First-principles data

r2SCAN predicts that a Si dopant on an Al site (6-fold site) in Y3Pd2Al7 (R-3m, No. 166) (14.3% Si-doped) (remark: doubtful: the average over energy may be far from the value at the Fermi level itself, and can even change the other way) has an electronic DOS in a window of about ±0.4 eV centered on the Fermi energy of 0.402 states/eV per atom.

SOGGA gives a Mo dopant on a vanadium site (site 2 of 2) in ZrV2 (P63/mmc, No. 194) (1 out of 24) an electronic DOS in a window of about ±0.4 eV centered on the Fermi energy of 1.611 states/eV per atom.

r2SCAN predicts that a Fe dopant on a Bi site in Y3Bi2S (P-3m1, No. 164) (1 out of 8) has an electronic DOS in a window of about ±0.4 eV centered on the Fermi energy of 0.391 states/eV per atom.

OFR2 predicts that Bi substituting for Si in ThSi2-type YSi2 (I41/amd) (1 in 20) has an electronic DOS in a window of about ±0.4 eV centered on the Fermi energy of 0.410 states/eV per atom.

HSEsol gives δ-AuSn (P63/mmc) an electronic DOS in a window of about ±0.4 eV centered on the Fermi energy of 0.292 states/eV per atom.

PBEsol predicts that neutral interstitial O in VGe2 (I4/mmm, No. 139) (27-atom supercell) has an electronic DOS in a window of about ±0.4 eV centered on the Fermi energy of 0.475 states/eV per atom.

r2SCAN+rVV10 gives WInOBr4 (P-1) an electronic DOS in a window of about ±0.4 eV centered on the Fermi energy of 0.535 states/eV per atom.

r2SCAN predicts that a Hf dopant on a Ti site in TiMoAuAl (Pmmm, No. 47) (1 out of 8) has an electronic DOS in a window of about ±0.4 eV centered on the Fermi energy of 0.601 states/eV per atom.

PBEsol gives neutral Au on the Ag site in Mg2Au4AgZn (P4/mmm, No. 123) (32-atom supercell) an electronic DOS in a window of about ±0.4 eV centered on the Fermi energy of 0.271 states/eV per atom.

HSE06 predicts that a Sc dopant on a Ta site (site 1 of 3) in ordered Ta0.75Nb1.25C (P3m1, No. 156) (1 out of 12) has an electronic DOS in a window of about ±0.4 eV centered on the Fermi energy of 0.258 states/eV per atom.

r2SCAN predicts that CoPt4Ni2Cu (P4mm, No. 99) has an electronic DOS in a window of about ±0.4 eV centered on the Fermi energy of 0.878 states/eV per atom, a spin polarisation near the Fermi level of -52.95 % and a maximum atom-resolved spin moment of 2.163 Bohr magnetons.

r2SCAN gives a Ni dopant on a Co site in Mo2IrCo (P4/mmm, No. 123) (1 out of 8) an electronic DOS in a window of about ±0.4 eV centered on the Fermi energy of 0.720 states/eV per atom.